Simulation summary

compound, symmetry, case, theory, remark, result
4H-SiC, -, "Ru on the Si site (Ru_Si), 4H polytype, Si(h) site, q = 0, defect concentration 1×10²⁰ cm⁻³", r²SCAN + T-matrix and Boltzmann transport, this method missed its lab check, lattice thermal conductivity perpendicular to the c axis at 300 K 182 W/m-K; lattice thermal conductivity along the c axis at 300 K 159 W/m-K
ZnInGaO4, R3m, "Mg on Ga's site, ordered model, charge -1, no free-carrier scattering, 1e20 defects/cm³", r²SCAN + T-matrix and Boltzmann transport, "this method missed its lab check on dopants that give free carriers; the defect's scattering is probably a little low; the real, disordered material conducts heat much less well", lattice thermal conductivity perpendicular to the c axis at 300 K 26.1 W/m-K; lattice thermal conductivity along the c axis at 300 K 19.1 W/m-K
zinc-blende InP, F-43m, "Ta on In's site, charge +2, no free-carrier scattering, 1e20 defects/cm³", HSE06 (partly with r²SCAN force constants) + T-matrix and Boltzmann transport, "the same calculation in r2SCAN missed its lab check on dopants that give free carriers; the defect's scattering is probably a little low; from a small supercell, whose images affect the defect strongly", κ_lat at 300 K with boundary scattering (L = 20 nm) 3.59 W/m-K; κ_lat at 300 K with boundary scattering (L = 100 nm) 7.48 W/m-K; κ_lat at 300 K with boundary scattering (L = 1000 nm) 14.2 W/m-K
beta-Si3N4, P63/m, "H on N's site, 2c (on the threefold axis) N site, neutral, H relaxed off the site, 1e20 defects/cm³, averaged over directions", r²SCAN + T-matrix and Boltzmann transport, "this method missed its lab check; this method makes the pure crystal's conductivity far too high; rough, as an atom is too loosely held to be harmonic", κ_lat at 300 K with boundary scattering (L = 20 nm) 17.7 W/m-K; κ_lat at 300 K with boundary scattering (L = 100 nm) 32.5 W/m-K; κ_lat at 300 K with boundary scattering (L = 1000 nm) 50.5 W/m-K